[r²SCAN+rVV10//rev-vdW-DF2] Rh2O3 (Pbcn) (remark: not checked against measurements): ΔHf(298 K) from Rh(s) and O2(g, 1 bar), harmonic approximation = -0.934 eV atom⁻¹